First-principles data

Q: What does PBE give for Na2Si2O5 in Ccc2 (remark: doubtful)?
A: The harmonic average of the effective mass of holes over crystal directions is 3.967 m₀.

Q: What does GW (G0W0 from PBE) give for LiBr in Fm-3m (same cell size and shape as LiCl)?
A: The calculated band gap E_g is 7.87 eV.
In the lab, unstrained LiBr (rock salt, Fm-3m) shows a band gap of 7.6 eV (mostly low-temperature values).

Task: estimate the PBE result for a two-dimensional (2D) nanosheet of ordered W0.5Mo0.5SSe.
Answer: ionization potential 5.45 eV

Q: What does PBE give for Sn2Cu3In2 in C2/m?
A: The mean atomic volume is 20.2 Å³/atom.

Task: estimate the PET-OMat-S (machine-learned potential) result for YGaLuN3 in Imm2 (at a pressure of 9 GPa).
Answer: mean atomic volume 12.2 Å³/atom

Task: estimate the r2SCAN+rVV10 result for Sn5CdS6 in Pm (ε_biax = -0.75% in the (010) plane).
Answer: distance from S to its farthest first-shell neighbor 3.206 angstrom and (010) out-of-plane strain 0.422 %

Q: What does PBE give for Zn6GaSb in P-6m2?
A: The mean atomic volume is 18.2 Å³/atom.

Q: What does PBE give for NaZn2Ge2 in I4/mmm (at 0.5 GPa)?
A: The lattice parameter a is 4.242 angstrom, the lattice constant c is 10.86 angstrom, the density is 5.081 g/cm3, the mean distance to the closest neighbouring atom is 2.676 angstrom and the average nearest-neighbor distance at the 16-coordinate Na site is 3.346 angstrom.

Q: What does PET-OMat-S (machine-learned potential) give for rock-salt BaTe (+2.4% axial strain along [001] at fixed cross-section)?
A: The E(ε) − E(0) is 4.642 meV per atom and the uniaxial stress (tension positive) is 1.315 GPa.

Q: What does PBE give for CoRu3 in Pmm2 (remark: doubtful: it includes the strain energy of another functional's geometry)?
A: The enthalpy of formation is 0.09 eV/atom.

Q: What does PBE give for CdGeAs2 in Pmn21?
A: The energy difference ΔE with respect to the I-42d ordered configuration is 53.83 meV per atom.

Task: estimate the r2SCAN result for Ti2ZrBa3O9 in Cmm2 (ε_biax = +0.8% in the (100) plane).
Answer: mean atomic volume 13.8 Å³/atom